Simulation summary

crystal  space group  system  theory  remark  result
HfO2 (amorphous)  -  one He atom, solute at rest in its lowest-energy site in one amorphous cell, centred 2.14 Å from the nearest atom of the solute-free host, minimum solute–host separation r(He–O) = 2.25 Å  r2SCAN+rVV10  a learned potential made the glass  Bader charge of He -0.03 e; largest displacement of an atom of the glass 0.12 Å; strain energy of the glass 0.05 eV
Si (silicon)  Fd-3m  (111) cleavage with He occupying interstitial sites on the fracture plane, He at the cleaved surface after relaxation, He areal density 1.95 nm⁻², i.e. 1 per 4 in-plane primitive cells, uncharged cell, interlayer spacing 2.36 Å at the cut  r2SCAN meta-GGA  the guest has left the surface  Bader charge of He 0.00 e
normal-density amorphous SiO2 generated by bond switching  -  one He atom, TS geometry at one supercell's bottleneck, ringed by 7 Si and 7 O atoms and centred 2.42 Å from the nearest atom of the empty host, with a closest He–O contact of 2.46 Å  r2SCAN+rVV10  the glass is a bond-switching model  Bader charge of He -0.02 e; largest displacement of an atom of the glass 0.05 Å; strain energy of the glass 0.01 eV
organosilicate glass (SiCOH) with one methyl group to each Si (modelled as Si22C22O33H66)  -  one He atom, at one cell's lowest site, centred 2.4 Å from the nearest atom of the undisturbed glass, closest contact He to H 2.50 Å, at rest  r2SCAN+rVV10  the glass is a bond-switching model  Bader charge of He -0.01 e; largest displacement of an atom of the glass 0.11 Å; strain energy of the glass 0.00 eV
AlAs (aluminum arsenide)  F-43m  He in an interstitial site at the intrinsic (111) stacking fault, charge state 0  r2SCAN meta-GGA  -  Bader charge of He (on the lowest site in the fault) -0.07 e; distance from He to its nearest atom (on the lowest site in the fault) 2.592 Å; Bader charge of He (far from the fault) -0.08 e; distance from He to its nearest atom (far from the fault) 2.504 Å; relaxation volume (far from the fault) 4.0 Å³
amorphous Si3N4  -  one He atom, at one cell's bottleneck, in a ring of 4 Si and 4 N atoms, centred 1.62 Å from the nearest atom of the undisturbed glass, closest contact He to Si 1.78 Å, at the transition state  r2SCAN+rVV10  a learned potential made the glass  Bader charge of He -0.08 e; largest displacement of an atom of the glass 0.33 Å; strain energy of the glass 0.38 eV
Ir (iridium)  Fm-3m  He at a vacancy trap site, He coordinated by 12 Ir  r2SCAN meta-GGA  -  Bader charge of He -0.09 e; Bader volume of He 4.8 Å³
a-BN (sp²)  -  one He atom, solute at rest in its lowest-energy site in one amorphous cell, centred 2.76 Å from the nearest atom of the solute-free host, minimum solute–host separation r(He–B) = 2.76 Å  r2SCAN+rVV10  the glass is a bond-switching model  Bader charge of He -0.02 e; largest displacement of an atom of the glass 0.02 Å; strain energy of the glass 0.00 eV
B/P co-doped amorphous silica (3 B and 2 P per 14 Si, Si28B6P4O75 supercell)  -  one He atom, at one cell's bottleneck, in a ring of 5 Si, 1 B, 1 P and 7 O atoms, centred 2.23 Å from the nearest atom of the undisturbed glass, closest contact He to B 2.41 Å, at the transition state  r2SCAN+rVV10  the glass is a bond-switching model  Bader charge of He -0.01 e; largest displacement of an atom of the glass 0.20 Å; strain energy of the glass 0.04 eV
ZrO2 (amorphous)  -  one He atom, solute at rest in its lowest-energy site in one amorphous cell, centred 2.2 Å from the nearest atom of the solute-free host, minimum solute–host separation r(He–O) = 2.33 Å  r2SCAN+rVV10  a learned potential made the glass  Bader charge of He -0.04 e; largest displacement of an atom of the glass 0.13 Å; strain energy of the glass 0.04 eV
AlN (amorphous)  -  one He atom, TS geometry at one supercell's bottleneck, ringed by 5 Al and 5 N atoms and centred 1.12 Å from the nearest atom of the empty host, with a closest He–N contact of 2.02 Å  r2SCAN+rVV10  a learned potential made the glass; bonds of the glass change  Bader charge of He -0.08 e; largest displacement of an atom of the glass 1.06 Å; strain energy of the glass 1.16 eV
amorphous hydrogenated silicon carbide (a-SiC:H) containing 42 at.% hydrogen (Si40C44H60 model)  -  one He atom, solute at rest in its lowest-energy site in one amorphous cell, centred 2.42 Å from the nearest atom of the solute-free host, minimum solute–host separation r(He–H) = 2.44 Å  r2SCAN+rVV10  the glass is a bond-switching model  Bader charge of He -0.02 e; largest displacement of an atom of the glass 0.03 Å; strain energy of the glass 0.00 eV
Zr2Al2O7 (amorphous)  -  one He atom, solute at rest in its lowest-energy site in one amorphous cell, centred 2.55 Å from the nearest atom of the solute-free host, minimum solute–host separation r(He–O) = 2.57 Å  r2SCAN+rVV10  a learned potential made the glass  Bader charge of He -0.03 e; largest displacement of an atom of the glass 0.03 Å; strain energy of the glass 0.01 eV
GaSb (gallium antimonide)  F-43m  He interstitial at the (111) coherent twin boundary, rotational twin, charge state 0  r2SCAN meta-GGA  -  Bader charge of He (on the lowest site in the fault) -0.06 e; distance from He to its nearest atom (on the lowest site in the fault) 2.809 Å; Bader charge of He (far from the fault) -0.07 e; distance from He to its nearest atom (far from the fault) 2.696 Å; relaxation volume (far from the fault) 4.4 Å³
Ta2O5 (amorphous)  -  one He atom, TS geometry at one supercell's bottleneck, ringed by 5 Ta and 5 O atoms and centred 1.84 Å from the nearest atom of the empty host, with a closest He–O contact of 2.37 Å  r2SCAN+rVV10  a learned potential made the glass  Bader charge of He -0.03 e; largest displacement of an atom of the glass 0.53 Å; strain energy of the glass 0.11 eV
amorphous SiBCN (hydrogen content 8 at.%, cell composition Si28B24N54C8H10)  -  one He atom, solute at rest in its lowest-energy site in one amorphous cell, centred 3.03 Å from the nearest atom of the solute-free host, minimum solute–host separation r(He–H) = 3.03 Å  r2SCAN+rVV10  the glass is a bond-switching model  Bader charge of He -0.01 e; largest displacement of an atom of the glass 0.01 Å; strain energy of the glass 0.00 eV
hydrogenated a-SiCN containing 39 atom % H (Si36N22C28H54 supercell)  -  one He atom, saddle point at a single cell's diffusion bottleneck, whose center is 1.96 Å from the closest atom of the guest-free glass, closest contact d(He–H) = 2.09 Å  r2SCAN+rVV10  the glass is a bond-switching model  Bader charge of He -0.02 e; largest displacement of an atom of the glass 0.25 Å; strain energy of the glass 0.01 eV
TiO2 (amorphous)  -  one He atom, TS geometry at one supercell's bottleneck, ringed by 6 Ti and 6 O atoms and centred 1.34 Å from the nearest atom of the empty host, with a closest He–O contact of 2.02 Å  r2SCAN+rVV10  a learned potential made the glass; bonds of the glass change  Bader charge of He -0.03 e; largest displacement of an atom of the glass 1.21 Å; strain energy of the glass 0.86 eV
CH2-bridged OSG (SiCOH) with CH2 at 25% of the bridging sites (modeled as Si32C16O48H32)  -  one He atom, solute at rest in its lowest-energy site in one amorphous cell, centred 2.93 Å from the nearest atom of the solute-free host, minimum solute–host separation r(He–H) = 2.93 Å  r2SCAN+rVV10  the glass is a bond-switching model  Bader charge of He -0.01 e; largest displacement of an atom of the glass 0.01 Å; strain energy of the glass 0.00 eV
amorphous SiOCN with 11% H (modelled as Si40O40N18C10H14)  -  one He atom, at one cell's lowest site, centred 3.01 Å from the nearest atom of the undisturbed glass, closest contact He to H 3.01 Å, at rest  r2SCAN+rVV10  the glass is a bond-switching model  Bader charge of He -0.01 e; largest displacement of an atom of the glass 0.01 Å; strain energy of the glass 0.00 eV
GaAs (gallium arsenide)  F-43m  He in an interstitial site at the intrinsic (111) stacking fault, charge state 0  r2SCAN (VASP)  -  Bader charge of He (on the lowest site in the fault) -0.1 e; shortest He-Ga distance (on the lowest site in the fault) 2.612 Å; Bader charge of He (far from the fault) -0.1 e; shortest He-Ga distance (far from the fault) 2.500 Å; relaxation volume (far from the fault) 4.2 Å³
GeS2 (amorphous)  -  one He atom, solute at rest in its lowest-energy site in one amorphous cell, centred 3.11 Å from the nearest atom of the solute-free host, minimum solute–host separation r(He–S) = 3.15 Å  r2SCAN+rVV10  a learned potential made the glass  Bader charge of He -0.02 e; largest displacement of an atom of the glass 0.04 Å; strain energy of the glass 0.00 eV
Ni (nickel)  Fm-3m  He in an interstitial position, FM, lowest-energy site, He coordinated by 4 Ni  RPBE  -  Bader charge of He -0.12 e; Bader volume of He 3.6 Å³; magnetic moment of He 0.01 μB; change in total magnetic moment from the perfect crystal -0.5 μB
organosilicate glass (SiCOH) with two methyl groups to three Si (modelled as Si27C18O45H54)  -  one He atom, at one cell's bottleneck, centred 2.26 Å from the nearest atom of the undisturbed glass, closest contact He to H 2.45 Å, at the transition state  r2SCAN+rVV10  the glass is a bond-switching model; what the saddle joins is unconfirmed; the barrier is only a lower bound for its path  Bader charge of He -0.01 e; largest displacement of an atom of the glass 0.37 Å; strain energy of the glass 0.02 eV
hydrogenated a-C containing 36 atom % H (C96H54 supercell)  -  one He atom, saddle point at one simulation cell's bottleneck, 26-membered C ring, centred 1.47 Å from the closest atom of the pristine glass, closest contact He···H 1.81 Å  r2SCAN+rVV10  the glass is a bond-switching model  Bader charge of He -0.03 e; largest displacement of an atom of the glass 0.39 Å; strain energy of the glass 0.09 eV